| crystal | symmetry | functional | remark | result | experimental value |
|---|---|---|---|---|---|
| monoclinic MgV<sub>3</sub>O<sub>8</sub> | C2/c, monoclinic | r2SCAN+U | - | highest spin moment in any atom-centred sphere 0.70 μB; min E(other magnetic orders) − min E(altermagnetic orders) -0.3 meV per magnetic atom | - |
| hexagonal molybdenum diselenide | P-6m2, hexagonal | r2SCAN+rVV10 | - | conduction-band effective mass 0.68 m_e | MoSe2 (P63/mmc): electron mass 0.8 m_e (monolayer) |
| orthorhombic La<sub>2</sub>GaSe | Cmcm, orthorhombic | r2SCAN+rVV10 | - | absorptive part of the interband relative permittivity at 0.5 eV 44; absorptive part of the interband relative permittivity at 0.75 eV 34; absorptive part of the interband relative permittivity at 1 eV 24; absorptive part of the interband relative permittivity at 1.25 eV 16; absorptive part of the interband relative permittivity at 1.5 eV 11; absorptive part of the interband relative permittivity at 2 eV 11 | - |
| hexagonal SmCuSn | P6<sub>3</sub>/mmc, hexagonal | r2SCAN | 4f levels left out | calculated band gap 0.00 eV | - |
| tetragonal Sc<sub>5</sub>TiAl<sub>4</sub> | P4/mmm, tetragonal | r2SCAN | - | avg. Bader charge (Sc) 1.25 e; avg. Bader charge (Ti) -0.79 e; avg. Bader charge (Al) -1.37 e | - |
| rhombohedral Y<sub>8</sub>CuSe<sub>4</sub>S<sub>3</sub> | R-3m, rhombohedral | r2SCAN | metallic, and in good metals electrons carry most of the heat | Pugh's ductility index (B/G) 1.84; longitudinal wave velocity 5.08 km/s; transverse sound velocity 2.85 km/s; average sound velocity 3.18 km/s; T<sub>Debye</sub> 333 K; lower limit of lattice thermal conductivity 0.74 W m-1 K-1 | - |
| α-rhodium sesquioxide | - | HSE06 | - | calculated minimum direct energy gap 2.71 eV; calculated band gap in the presence of spin-orbit coupling 2.53 eV | optical gap 1.22 eV (Rh2O3-I, corundum, indirect, weak transition near 830 nm, reflectance); Rh2O3 (III, Pbca): band gap 1.2 eV |
| tetragonal Mg<sub>4</sub>AuGa<sub>3</sub> | P4/mmm, tetragonal | r2SCAN | - | avg. Bader charge (Mg) 1.57 e; avg. Bader charge (Au) -2.18 e; avg. Bader charge (Ga) -1.37 e | - |
| SiTe2 | Ibam | r2SCAN+rVV10 | - | ρ 4.54 g cm⁻³ | SiTe2 (CdI2 type, P-3m1): density 4.39 g/cm³ (pycnometry) |
| Ti8IrSn2 | Immm | r2SCAN | - | magnetization M 0.00 μ_B/atom | - |
| tetragonal BaAg<sub>2</sub>Se<sub>2</sub> | I4<sub>1</sub>/amd, tetragonal | r2SCAN+rVV10 | - | hole effective mass m<sub>h</sub>* in the (001) plane 0.55 m_e; hole mass parallel to the c-axis 1.6 m_e | - |
| orthorhombic neodymium diantimonide | Cmce, orthorhombic | r2SCAN+rVV10 | - | R(450 nm) 41 %; R(550 nm) 41 %; R(633 nm) 46 %; R(650 nm) 48 % | - |
| orthorhombic Ba<sub>3</sub>MgGeN<sub>4</sub> | Pnna, orthorhombic | r2SCAN | - | electron DOS effective mass 0.47 m_e; conduction band effective density of states N<sub>c</sub> at 300 K 8e+18 per cm³; energy separation to the next conduction band 0.33 eV; effective mass of holes 1.6 m_e; density-of-states mass m<sub>d</sub>* for holes 3.3 m_e; effective valence band density of states (300 K) 1.5e+20 per cm³ | - |
| tetragonal GdCu<sub>2</sub>ScO<sub>2</sub>Se<sub>2</sub> | P4mm, tetragonal | r2SCAN | - | energy above the hull (EAH) 57 meV/atom; E<sub>coh</sub> 5.39 eV/atom; ρ 6.84 g cm⁻³ | - |
| Hf2In | I4/mmm | r2SCAN | - | formation energy -0.22 eV/atom | - |
| monoclinic Ca<sub>2</sub>PdRuO<sub>6</sub> | C2/m, monoclinic | r2SCAN | - | elastic tensor component C<sub>11</sub> 261 GPa; elastic tensor component C<sub>12</sub> 100 GPa; elastic tensor component C<sub>13</sub> 156 GPa; elastic tensor component C<sub>22</sub> 241 GPa; elastic tensor component C<sub>23</sub> 124 GPa; elastic tensor component C<sub>33</sub> 254 GPa | - |
| rhombohedral SrLa<sub>2</sub>Pd<sub>9</sub> | R-3m, rhombohedral | r2SCAN | - | absorption cross section per particle volume (C<sub>abs</sub>/V) for a small sphere immersed in water, 400 to 700 nm 15 μm²/μm³; absorption cross section per particle volume (C<sub>abs</sub>/V) for a small sphere immersed in water, 700 to 1350 nm 4.5 μm²/μm³ | - |
| γ-Ce<sub>3</sub>Al | - | r2SCAN | - | bare intraband plasma frequency ħω_p 1.72 eV; lowest of the three principal unscreened plasma energies 1.49 eV; lowest plasmon energy 12.15 eV; negative of the ratio of the real to the imaginary part of the permittivity at 633 nm 0.18; fraction of incident sunlight absorbed by an opaque specimen 36 %; T<sub>vis</sub> of a 10 nm film 17 % | - |
| monoclinic K<sub>2</sub>H<sub>2</sub>Po | C2/c, monoclinic | HSE06 | - | calculated minimum direct energy gap 3.67 eV; calculated band gap in the presence of spin-orbit coupling 3.03 eV; calculated E<sub>g</sub>^dir (with SOC) 3.06 eV | - |
| tetragonal BaZnGa<sub>3</sub> | I-4m2, tetragonal | r2SCAN | - | R(450 nm) 58 %; R(550 nm) 58 %; R(633 nm) 54 %; R(650 nm) 53 % | - |
| rhombohedral Ag<sub>3</sub>Bi<sub>3</sub>AlS<sub>8</sub> | R-3m, rhombohedral | r2SCAN | - | d<sub>NN</sub>(Al–S) 2.48 Å; d<sub>NN</sub>(Ag–S) 2.72 Å; d<sub>NN</sub>(Bi–S) 2.79 Å | - |
| tetragonal Ba<sub>2</sub>Zn<sub>4</sub>AlGe<sub>3</sub> | P-4m2, tetragonal | r2SCAN | - | d<sub>NN</sub>(Zn–Ge) 2.60 Å; d<sub>NN</sub>(Zn–Al) 2.66 Å; d<sub>NN</sub>(Ba–Ge) 3.38 Å | - |
| orthorhombic CoNiPt | Imm2, orthorhombic | r2SCAN | - | absorptive part of the interband relative permittivity at 3 eV 14; absorptive part of the interband relative permittivity at 5 eV 5.7 | - |
| La2RuGe | P21/m | r2SCAN | - | absorptive part of the interband relative permittivity at 3 eV 16; absorptive part of the interband relative permittivity at 5 eV 7.2 | - |
| tetragonal LaRhGeO | P4/nmm, tetragonal | r2SCAN | - | formation energy -2.08 eV/atom | - |
| Ca2Pd7InP3 | I-4m2 | r2SCAN | - | R(450 nm) 49 %; R(550 nm) 54 %; R(633 nm) 53 %; R(650 nm) 53 % | - |
| orthorhombic YSnGe | Cmcm, orthorhombic | r2SCAN | - | total DOS at the Fermi energy calculated with SOC 0.40 per eV per atom | - |
| monoclinic C<sub>11</sub>H<sub>12</sub>F<sub>2</sub>O<sub>4</sub> | C2, monoclinic | HSE06 | - | calculated band gap 4.96 eV | - |
| monoclinic Cs<sub>3</sub>Cr<sub>2</sub>O<sub>8</sub>H | C2/m, monoclinic | r2SCAN | - | absolute value of the nuclear quadrupole coupling constant of hydrogen 0.035 MHz; highest zero-field quadrupole resonance frequency of the H nuclei 0.028 MHz | - |
| orthorhombic Ag<sub>5</sub>Au<sub>2</sub>Zn | Pbam, orthorhombic | r2SCAN | - | total DOS at the Fermi energy calculated with SOC 0.28 per eV per atom | - |
| orthorhombic Y<sub>2</sub>NiPtGa<sub>4</sub> | Amm2, orthorhombic | r2SCAN | - | occupation n_4s per Ga atom 1.1; occupied Ga 4s band centre relative to E<sub>F</sub> -6.72 eV; occupation n_4p per Ga atom 2.3; occupied Ga 4p band centre relative to E<sub>F</sub> -3.02 eV | - |
| orthorhombic C<sub>8</sub>H<sub>20</sub>Cl<sub>3</sub>NPd | Immm, orthorhombic | r2SCAN+rVV10 | - | conduction-band effective mass 19.00 m_e | - |